Computed values

perovskite BaTiO3 with 1 Mg_Ti and 1 W_Ti substitutions in 8 formula units, lowest-energy configuration found, zero stress, space group Cm, pseudocubic axes with a ≤ b ≤ c | PBEsol on r²SCAN+rVV10 geometries (remark: not checked against measurements) | mean W Born charge Z* parallel to a: 8.71 e | average Z*bb(W): 8.71 e | mean W Born charge Z* parallel to the c axis: 6.38 e | mean Mg Born charge Z* parallel to a: 2.79 e | average Z*bb(Mg): 2.79 e | mean Mg Born charge Z* parallel to the c axis: 2.85 e